Calculated properties

Formula & Symmetry & Case & Functional & Remark & CBM effective mass [m_0] \\
\hline
Li3TaNb2Co3Al3 & No. 1 & - & DFT-r2SCAN & doubtful: the gap is so narrow that the bands may be inverted & 2.25 \\
ordered MgSn0.5Si0.5As2 & No. 82 & -1% biaxial strain in the (100) plane & DFT-r2SCAN & - & 0.15 \\
Ba2LaTaO6 & No. 148 & +0.75% uniaxial strain along [1-100] & DFT-r2SCAN & doubtful & 0.77 \\
alpha-SnSe & Pnma & +0.75% uniaxial strain along [001] & rev-vdW-DF2 & - & 0.16 \\